First-principles data

Q: What does r²SCAN shifted to the HSE06 gap give for BaZnF4 (I4/mcm)?
A: The lowest photon energy with direct absorption coefficient α_dir ≥ 1 μm⁻¹ is 8.19 eV, the calculated absorption onset relative to the band gap is 1.41 eV, the lowest photon energy with direct absorption coefficient α_dir ≥ 10 μm⁻¹ is 8.57 eV, the α at 589 nm (direct transitions only) is 0.00 per μm and the ideal solar conversion efficiency of a 0.5 micron thick PV cell without phonon-assisted absorption is 0.0 %.

Q: What does r²SCAN+U give for NiPtF6 (nickel platinum fluoride) (Fm-3m)?
A: The energy above the convex hull is 91 meV atom⁻¹, the crystal density is 5.06 g/cc and the formation energy with SOC is -1.788 eV per atom.
In experiments on NiPtF6 (LiSbF6 type, R-3), the density is 6.35 g/cm³ (powder).